Crystal	Space group	Case	Theory	Remark	Result
slab model of the orthorhombic Pbcn Hf0.5Zr0.5O2 (101) surface (free-standing, 12 cation layers)	-	indexed on a 4.9 × 5.7 × 5.2 Å cell, Hf and Zr in alternate planes, bare	PBEsol on r²SCAN+rVV10 geometries	not checked against measurements; it may have no barrier to the lower form; only metastable	surface energy γ (mean of both faces) 1.44 J m-2; total energy relative to the bulk m-phase (P21/c) 452.7 meV per cation; absolute electrostatic potential energy difference between the vacuum regions on either side of the slab 0.06 eV
gas-phase dissociative ionization e⁻ + Ir(acac) → Ir + acac⁺ (rearranged) + 2 e⁻	-	acac: acetylacetonato	CCSD(T)//ωB97X-D3(BJ)	not checked against measurements; some of this molecule's thresholds have a large triples correction; includes a large, rough spin-orbit shift	thermochemical onset at 0 K 11.67 eV
gaseous Ni(NH2)Cl	-	-	ωB97M-V//ωB97X-D3(BJ)	-	lowest-energy spin multiplicity 3
cation-anion co-doped ZrO2 (La on 6.25% of metal sites, H on 3.12% of anion sites) in the antipolar orthorhombic Pbca phase	-	stress-free, one quasi-random Zr30La2O62H2 cell	r²SCAN+rVV10	-	mean Bader charge on La atoms 2.12 e; mean Bader charge on Zr atoms 2.68 e; mean Bader charge on O atoms -1.34 e; mean Bader charge on H atoms -0.63 e
zinc-blende CdTe	F-43m	Na on Cd's site next to a vacancy of Te, charge +1, atom: Te with 3 Cd at 2.79 to 2.81 Å and 1 Na at 2.95 Å, 3.0 Å from the defect	r²SCAN	-	Te Bader charge q (ground state) -0.74 e; Bader charge difference Δq of Te (defective minus pristine crystal) -0.13 e
H-passivated Si0.25Ge0.75(001)-2×1, except at the reaction site, pseudomorphic to Si with −3.0% in-plane strain	-	reaction Ge2H6(g) → GeH3* + GeH3* (dissociative adsorption) at the two atoms of one dimer (bare Si and bare Si), 2.36 nm² cell	transition-state theory on HSE06-D3(BJ)//r²SCAN+rVV10	r2SCAN+rVV10 missed its lab check on barriers; a lower path may exist; one random arrangement of the alloy	log10 of the reaction rate per free site in s⁻¹ from the gas at 1 Torr and 300 °C 2.3; log10 of the reaction rate per free site in s⁻¹ from the gas at 1 Torr and 400 °C 2.2; log10 of the reaction rate per free site in s⁻¹ from the gas at 1 Torr and 500 °C 2.1; log10 of the rate constant in s⁻¹ from the adsorbed state at 300 °C 7.3; log10 of the rate constant in s⁻¹ from the adsorbed state at 400 °C 8.0; log10 of the rate constant in s⁻¹ from the adsorbed state at 500 °C 8.6
shorted metal-ferroelectric-metal structure of Pca2_1 Hf0.5Zr0.5O2(111) with Ru(0001) as top and bottom electrodes	-	6 cation planes thick, ordered alloy, hcp Ru strained to fit the film, abrupt single-domain model, polarization counted from cubic fluorite, polarized from bottom to top, with one O vacancy just under cation plane 6 from the bottom (by its place in the cubic fluorite), on a site that is fourfold in the bulk, one per 45 Å², neutral cell	PBEsol on r²SCAN+rVV10 geometries	not checked against measurements; the vacancy moved to another sort of site, and these values are for that one	uncorrected energy cost of creating a vacancy, taking O2 at 0 K as the reference state 3.81 eV
a bilayer of WSiGeN4 (N-Ge-N-W-N-Si-N from the bottom) on WSi2N4 in AbBcBbA CaAbAaC stacking	-	sites lettered from the bottom, anions in capitals, strained to a common lattice	HSE06-D3(BJ) on r²SCAN+rVV10 geometries	not checked against measurements	out-of-plane potential difference (top minus bottom, in vacuum) 472.1 mV